{"compound": "CH3Br adsorbed on Mo(321)", "method": "rev-vdW-DF2", "zero-point energy change on adsorption [eV]": 0, "net Bader charge on the adsorbate [e]": -0.09, "work function change on adsorption (one adsorbate per 1.11 nm²) [eV]": -0.64, "highest harmonic wavenumber of the adsorbate [cm-1]": 3118}
{"compound": "CH3CH(CH3)OH on Ru(0001)", "method": "rev-vdW-DF2", "zero-point energy change on adsorption [eV]": 0.01, "net Bader charge on the adsorbate [e]": 0.02, "work function change on adsorption (one adsorbate per 1.02 nm²) [eV]": -0.97, "highest harmonic wavenumber of the adsorbate [cm-1]": 3486}